WC-type NbN in P-6m2
functional: PET-OMAD-S (machine-learned potential)
remark: without LO-TO splitting
highest zone-center phonon frequency: 540 cm⁻¹

vacancy-ordered double perovskite Cs2I6Te, at 1 GPa
functional: r²SCAN
remark: without LO-TO splitting
highest zone-center phonon frequency: 163 cm⁻¹

rhombohedral Al2InN4Sc in R-3m, rhombohedral
functional: PET-MAD-S 1.6 (machine-learned potential)
remark: without LO-TO splitting
highest zone-center phonon frequency: 750 cm⁻¹

trigonal CaCd2Sb2 in P-3m1, trigonal
functional: PET-OMAD-S (machine-learned potential)
remark: without LO-TO splitting
highest zone-center phonon frequency: 166 cm⁻¹

matlockite-type BaFCl in P4/nmm, at 6 GPa
functional: PET-OMAD-S (machine-learned potential)
remark: without LO-TO splitting
highest zone-center phonon frequency: 314 cm⁻¹

fluorite-type LaH2 in Fm-3m, +0.5% biaxial strain in the (001) plane
functional: GGA-PBE
remark: without LO-TO splitting
highest zone-center phonon frequency: 932 cm⁻¹

tetragonal BLaMgN in P4/nmm, tetragonal
functional: r²SCAN
remark: without LO-TO splitting
highest zone-center phonon frequency: 1064 cm⁻¹

orthorhombic CMoSiW in Pmm2, orthorhombic
functional: GGA-PBEsol
remark: without LO-TO splitting
highest zone-center phonon frequency: 565 cm⁻¹